Compound & Space group & Case & Functional & Remark & Result & measured \\
\hline
triclinic Ti$_{9}$NiO$_{15}$ & P-1 & neutral oxygen monovacancy & r2SCAN meta-GGA & - & net moment change per monovacancy (ΔM$_{vac}$) 0.93 μ_B & - \\
triclinic Sn$_{23}$Sr$_{7}$Sb$_{2}$O$_{32}$ & P1 & no spin & HSE06 hybrid DFT & - & formation energy -1.56 eV per atom & - \\
orthorhombic Ta$_{2}$AgSe$_{4}$ & Pmm2 & - & r2SCAN meta-GGA & - & ρ$_{calc}$ 7.68 g/cc; cohesive energy per atom 4.89 eV per atom & - \\
monoclinic strontium aluminate & C2 & - & r2SCAN+U ΔSCF, scaled to measurement & - & estimated lowest 4f→5d absorption energy of Ce³⁺ 3.82 eV & - \\
orthorhombic SnHgCu$_{2}$Te$_{4}$ & Pna2$_{1}$ & - & r2SCAN+rVV10 & without spin-orbit coupling & calculated band gap 0.12 eV & - \\
orthorhombic Ba$_{3}$CsGe$_{4}$ & Pmmn & - & r2SCAN meta-GGA & - & formation energy -0.57 eV per atom & - \\
cubic Ga$_{6}$Zr$_{2}$H & Fm-3m & no spin & r2SCAN meta-GGA & - & cell volume per atom 15.7 Å3/atom & - \\
rhombohedral Cd$_{2}$Ca$_{3}$As$_{2}$Se$_{2}$ & R-3m & neutral selenium monovacancy & r2SCAN meta-GGA & - & net moment change per monovacancy (ΔM$_{vac}$) 0.00 μ_B & - \\
HfRu3Al2 & P-3m1 & (11-20) surface & RPBE & - & RPBE-calculated nitrogen adsorption energy ΔE_N* -0.66 eV & - \\
orthorhombic GeSi$_{2}$ & Imma & - & r2SCAN meta-GGA & - & ρ$_{calc}$ 3.40 g/cc; decomposition energy ΔE$_{d}$ (compound minus competing phases) 8 meV per atom; cohesive energy per atom 4.40 eV per atom & - \\
monoclinic iron(III) oxide & C2/c & - & r2SCAN+U & - & ρ$_{calc}$ 4.85 g/cc; decomposition energy ΔE$_{d}$ (compound minus competing phases) 39 meV per atom & Fe2O3 (hematite, R-3c): density = 5.2 g/cm³ (298 K) \\
tetragonal VZrGe (001) & P4/nmm & - & RPBE & - & RPBE-calculated carbon adsorption energy ΔE_C* 2.13 eV & - \\
monoclinic Ba$_{4}$As$_{2}$Te & Cc & - & r2SCAN+rVV10 & - & ρ$_{calc}$ 5.34 g/cc; decomposition energy ΔE$_{d}$ (compound minus competing phases) -43 meV per atom; cohesive energy per atom 4.11 eV per atom & - \\
D03-ordered CoFe$_{3}$ (100) & - & - & r2SCAN meta-GGA & - & E$_{surf}$ 2.74 J/m² & - \\
monoclinic V$_{3}$InO$_{6}$ & C2/m & - & r2SCAN+rVV10 & - & ρ$_{calc}$ 4.32 g/cc; decomposition energy ΔE$_{d}$ (compound minus competing phases) 204 meV per atom; cohesive energy per atom 5.76 eV per atom; density of states at the Fermi level 0.25 per eV per atom & - \\
monoclinic protactinium pentachloride & C2/c & - & r2SCAN+rVV10 & - & bulk modulus B 13 GPa & - \\
Tl2SrTe2 & R-3m & - & rev-vdW-DF2 & - & formation energy -0.86 eV per atom & - \\
Co9Ti3Si16B2O50 & P-1 & - & r2SCAN+U+rVV10 & - & ρ$_{calc}$ 3.53 g/cc; decomposition energy ΔE$_{d}$ (compound minus competing phases) 103 meV per atom & - \\
orthorhombic AlIn$_{2}$P$_{3}$ & Cmc2$_{1}$ & - & r2SCAN meta-GGA & - & magnetic moment 0.00 μB/atom & - \\
trigonal trirubidium heptaphosphide & P-3 & - & r2SCAN+rVV10 & - & magnetic moment 0.00 μB/atom & - \\
monoclinic arsenic(V) oxide & C2/c & - & a fit to the RPA's screening (on r2SCAN's bands) & - & inverse screening length μ 1.43 Å⁻¹ & - \\
rhombohedral ZrCaN$_{2}$ & R-3m & - & r2SCAN meta-GGA & - & bulk modulus B 175 GPa & - \\
cubic Cd$_{2}$Rh$_{3}$P & P4$_{1}$32 & - & r2SCAN meta-GGA & - & calculated band gap 0.00 eV & - \\
Ba2Sr2Ca2H7Cl4F & Pmm2 & - & r2SCAN meta-GGA & - & formation energy -1.71 eV per atom & - \\